ordered Ga0.5Al0.5P0.5Sb0.5 (space group #156), Al-site Hg, 11.1% Hg-doped; HSE06; net spin moment of the cell 2.991 μB; largest spin moment on one atom 0.172 μB
Ta2Si (space group I4/mcm); GGA-PBEsol; density of states within about 0.4 eV of the Fermi level 0.590 states/eV per atom
TaAl12 (space group Im-3), (001) surface, 7.7 Å film; GGA-PBE; mean distance to the nearest neighbour 2.722 Å; distance between the film's outermost nuclei 6.437 Å; shortest distance between two atoms 2.665 Å
(100)-oriented NiPdB surface (space group #31), 4.6 Å slab; LDA (remark: doubtful: it includes the strain energy of another functional's geometry); surface energy 2.5 J/m2